Al6TiW (No. 12) by LDA (VWN) -> density of states N(E) averaged over approximately E_F ± 0.2 eV 0.240 states/eV per atom
Ge2Nb5Ru (No. 115) by r2SCAN+D3(BJ)-ATM -> density of states N(E) averaged over approximately E_F ± 0.2 eV 0.432 states/eV per atom
Ge3Mo2Si3Ti (No. 5) by mBEEF -> density of states N(E) averaged over approximately E_F ± 0.2 eV 0.364 states/eV per atom
Ca2PtAu (Amm2), -1.2% uniaxial strain along [100] by r²SCAN -> density of states N(E) averaged over approximately E_F ± 0.2 eV 0.330 states/eV per atom, mean Fermi speed 7.112 10⁵ m/s, energy difference ΔE with respect to the unstrained lattice 0.532 meV per atom, stress along the uniaxial loading direction (positive for tension) -0.575 GPa
ordered In0.75Ga0.25As0.75P0.25 (No. 123) by BEEF-vdW -> density of states N(E) averaged over approximately E_F ± 0.2 eV 0.570 states/eV per atom
Cd7Pt (No. 225) by HSE -> density of states N(E) averaged over approximately E_F ± 0.2 eV 0.216 states/eV per atom
TaNbC2 (P-6m2), at 10 GPa by HSE -> density of states N(E) averaged over approximately E_F ± 0.2 eV 0.272 states/eV per atom, mean Fermi speed 7.027 10⁵ m/s
AlLiScSn (No. 47) by HSE12s -> density of states N(E) averaged over approximately E_F ± 0.2 eV 0.230 states/eV per atom, mean Fermi speed 8.044 10⁵ m/s, Hill-averaged shear modulus G_H 55.12 GPa, polycrystalline Young's modulus (Hill) 129.5 GPa, Hill-averaged Poisson ratio 0.175, speed of sound (longitudinal, polycrystalline) 5.699 km/s
Pt3Sn (No. 59), in the Ni3Sn lattice by GGA-PBEsol -> density of states N(E) averaged over approximately E_F ± 0.2 eV 0.324 states/eV per atom
RuBi2 (C2/m) by DFT-LDA -> density of states N(E) averaged over approximately E_F ± 0.2 eV 0.627 states/eV per atom
ordered TaW0.8Mo0.2 (No. 123), +3% uniaxial strain parallel to [110] by GGA-PBEsol -> density of states N(E) averaged over approximately E_F ± 0.2 eV 0.646 states/eV per atom, energy difference ΔE with respect to the unstrained lattice 9.922 meV per atom, stress along the uniaxial loading direction (positive for tension) 6.746 GPa
Zr2MoGe2 (P4/mbm) by rMS-RPBEl -> density of states N(E) averaged over approximately E_F ± 0.2 eV 0.323 states/eV per atom
CuLaNiSi2 (No. 129), ε_biax = +0.5% in the (001) plane by rSCAN -> density of states N(E) averaged over approximately E_F ± 0.2 eV 0.374 states/eV per atom
Mg5Na (No. 191) by LDA+U -> density of states N(E) averaged over approximately E_F ± 0.2 eV 0.392 states/eV per atom
In6SiSr2 (No. 164) by GGA-PBEsol -> density of states N(E) averaged over approximately E_F ± 0.2 eV 0.446 states/eV per atom
Fe2Se3 (No. 148) by DFT-LDA -> density of states N(E) averaged over approximately E_F ± 0.2 eV 1.149 states/eV per atom, spin polarisation in the vicinity of the Fermi level -18.02 %, maximum atom-resolved spin moment 0.764 μ_B
Cs2F6NaZn (No. 225), ε_biax = +1% in the (111) plane by DFT-LDA (remark: doubtful: the average over energy may be far from the value at the Fermi level itself, and can even change the other way) -> density of states N(E) averaged over approximately E_F ± 0.2 eV 0.965 states/eV per atom
B2 CdO, under an applied pressure of 3 GPa by r²SCAN -> density of states N(E) averaged over approximately E_F ± 0.2 eV 0.260 states/eV per atom, mean Fermi speed 1.486 10⁵ m/s
AlAuB4 (No. 191), under an applied pressure of 6 GPa by r²SCAN -> density of states N(E) averaged over approximately E_F ± 0.2 eV 0.132 states/eV per atom
NbWCN (P3m1), at 6 GPa by GGA-PBEsol -> density of states N(E) averaged over approximately E_F ± 0.2 eV 0.449 states/eV per atom
AlFeMnV (No. 216) by r²SCAN (remark: doubtful) -> density of states N(E) averaged over approximately E_F ± 0.2 eV 0.822 states/eV per atom, mean Fermi speed 2.611 10⁵ m/s, spin polarisation in the vicinity of the Fermi level -27.49 %, maximum atom-resolved spin moment 3.293 μ_B
C2GaMn4Zn (No. 187) by SCAN -> density of states N(E) averaged over approximately E_F ± 0.2 eV 0.358 states/eV per atom, spin polarisation in the vicinity of the Fermi level -29.65 %, maximum atom-resolved spin moment 2.698 μ_B
Ag5Cr (No. 65) by r²SCAN -> density of states N(E) averaged over approximately E_F ± 0.2 eV 0.287 states/eV per atom, spin polarisation in the vicinity of the Fermi level -11.88 %, maximum atom-resolved spin moment 4.038 μ_B
Cu2Si2Zn (No. 12) by HSE -> density of states N(E) averaged over approximately E_F ± 0.2 eV 0.232 states/eV per atom
Au3CuSc4 (No. 123), ε_biax = +1.5% in the (001) plane by GGA-PBEsol -> density of states N(E) averaged over approximately E_F ± 0.2 eV 0.779 states/eV per atom, average in-plane normal stress (+ tensile, − compressive) 2.103 GPa
WCoRu3 (Cm), +1% uniaxial strain along [001] by r²SCAN -> density of states N(E) averaged over approximately E_F ± 0.2 eV 0.940 states/eV per atom, energy difference ΔE with respect to the unstrained lattice 1.225 meV per atom, stress along the uniaxial loading direction (positive for tension) 3.049 GPa
GeNbY (No. 139) by BEEF-vdW -> density of states N(E) averaged over approximately E_F ± 0.2 eV 1.132 states/eV per atom
CuPd2Rh2 (No. 63) by GGA-PBEsol -> density of states N(E) averaged over approximately E_F ± 0.2 eV 1.557 states/eV per atom, Hill-averaged shear modulus G_H 88.82 GPa, polycrystalline Young's modulus (Hill) 235.9 GPa, Hill-averaged Poisson ratio 0.328, speed of sound (longitudinal, polycrystalline) 5.411 km/s, transverse elastic wave velocity in the polycrystal 2.739 km/s
Mn2Fe3Pt2Ni3 (P4/mmm) by HISS (remark: not the ground state) -> density of states N(E) averaged over approximately E_F ± 0.2 eV 0.276 states/eV per atom, spin polarisation in the vicinity of the Fermi level -20.69 %, maximum atom-resolved spin moment 4.141 μ_B
AlNiTaW (No. 216) by rMS-RPBEl -> density of states N(E) averaged over approximately E_F ± 0.2 eV 0.671 states/eV per atom, mean Fermi speed 2.069 10⁵ m/s
TiPtSi2 (Pmmm), -1% uniaxial strain along [010] by BLYP -> density of states N(E) averaged over approximately E_F ± 0.2 eV 0.554 states/eV per atom, mean Fermi speed 4.648 10⁵ m/s
Ga3GeRh4 (No. 146) by optPBE-vdW -> density of states N(E) averaged over approximately E_F ± 0.2 eV 0.556 states/eV per atom